SnAl₂HgP₄ [I-4], temperature: 300, grain: 50 by Boltzmann equation in the hybrid HSE06 -> HSE06-BTE ⟨κl⟩ at 300 K 9.48 W/mK, lattice thermal conductivity along the least conductive direction at 300 K (BTE, HSE06) 8.82 W/mK, anisotropy factor κ_lat(max)/κ_lat(min) at T = 300 K from the BTE with the HSE06 hybrid functional 1.11, avg. phonon linewidth/frequency (300 K, BTE, HSE06) 0.70 %, ratio of coherences' conductivity κC to total lattice thermal conductivity at 300 K (Boltzmann equation, HSE06) 0.60 %, orientation-averaged phonon thermal conductivity at 300 K for a crystallite size of 50 nm, calculated with the HSE06 hybrid functional 2.6 W/mK
Zr₄N₄SeBr₂ [R-3m] by r2SCAN+D4 -> density 5.77 g/cm3, decomposition energy (negative if stable) 6 meV atom⁻¹
NbHfGaO₆ [Pc] by Meep, on r2SCAN with the gap of HSE06 -> WGP extinction ratio at 193 nm 34.2 dB, transmittance of the wire-grid polariser at a wavelength of 193 nm 23 %
ilmenite magnesium metastannate by DD-r2SCANH with spin-orbit coupling -> theoretical band gap 5.94 eV; vs expt.: MgSnO3 (phase not stated): optical gap = 3.38 eV (film, direct allowed, spray-deposited from 1:1 Mg:Sn solution, annealed at 500 C, Tauc plot)
SnTa2O6 [Pbcn] by HSE -> E_f -2.51 eV per atom
Bi₂O₅Te [P1] by r2SCAN+rVV10 -> density 8.00 g/cm3, decomposition energy (negative if stable) 10 meV atom⁻¹, cohesive energy 4.05 eV per atom; vs expt.: Bi2O5Te (smirnite, Aem2): density = 7.78 g/cm³ (specific gravity)
scandium monoboride [R-3m] by r2SCAN+rVV10 -> volume 13.7 Å³ per atom
Ti₆Sc₂Li₅C₃ [R-3m] by GGA-PBEsol -> volume 16.5 Å³ per atom
CoCuAl3 [P-3m1] by r²SCAN -> E_f -0.37 eV per atom
Ti₂Tl₆O₇ [C2/m] by r2SCAN+rVV10 -> shear modulus G 12 GPa, Young's modulus of elasticity 31 GPa
TiGa₄O₈ [C2/m] by HSE -> κph(300 K) along a from HSE06 Boltzmann transport calculations 5.45 W/mK, lattice thermal conductivity along the b axis at 300 K from the Boltzmann transport equation with HSE06 17.26 W/mK, lattice thermal cond. κ_latt ∥ c (T = 300 K, HSE06, Boltzmann eq.) 7.73 W/mK, phonon mean free path at 50% cumulative lattice thermal conductivity at 300 K (BTE, HSE06) 35.5 nm, mean lattice contribution to the thermal conductivity at 300 K with all elements monoisotopic (Boltzmann equation, HSE06) 10.26 W/mK, HSE06-BTE ratio of four-phonon to total scattering for heat-conducting modes at T = 300 K 9.7 %
2H-vanadium(IV) telluride [P6₃/mmc], (0001) surface plane by r2SCAN+rVV10 -> specific surface energy 0.18 J m-2
HgAs2 [Pna21] by HSEsol -> theoretical band gap 0.92 eV
BeMgGeSiN₄ [Pc], (100) surface plane by r²SCAN -> specific surface energy 2.12 J m-2
Zr₇Ca₂O₁₆ [R-3] by HSE -> theoretical minimum direct band gap 5.62 eV, theoretical Eg (with SOC) 5.49 eV
InReTi₂Sc₂ [P4/mmm] by GGA-PBEsol -> bulk modulus 103 GPa
Ba3GaN3 [P21/c] by HSEsol -> E_f -0.58 eV per atom
AlInSb₂ [I-42d], carriers: holes by PBEsol, with HSE06's band energies -> hole mobility μh along the most favorable axis, calculated with full matrix elements 490 cm²/Vs, basal-plane hole mobility (tetragonal, trigonal or hexagonal crystal) 490 cm²/Vs, μp ∥ c (uniaxial crystal) 490 cm²/Vs, hole mobility weighted by the density-of-states effective mass to the power 3/2 170 cm²/Vs, hole momentum relaxation time 100 fs, thermopower magnitude at a hole density of 10¹⁸ cm⁻³ from the same model 380 μV/K
YbCo2Al9 [P6/mmm] by r²SCAN -> density 4.39 g/cm3, decomposition energy (negative if stable) 33 meV atom⁻¹, cohesive energy 4.01 eV per atom, density of states at the Fermi energy 0.17 per eV per atom
Co₃Fe₄ [I4/mmm] by r²SCAN -> density 8.27 g/cm3, decomposition energy (negative if stable) 7 meV atom⁻¹, cohesive energy 4.89 eV per atom, density of states at the Fermi energy 0.36 per eV per atom
TlPd₂Fe₆LaSb₂₄ [R-3] by r²SCAN -> shear modulus G 63 GPa, Young's modulus of elasticity 153 GPa
ScTeS [P-1] by r²SCAN -> shear modulus G 18 GPa, Young's modulus of elasticity 41 GPa
ZnCaO₂ [P3m1] by r²SCAN -> bulk modulus 115 GPa
Rh₄Sc₃Sb₃ [Imm2] by r²SCAN -> shear modulus G 63 GPa, Young's modulus of elasticity 163 GPa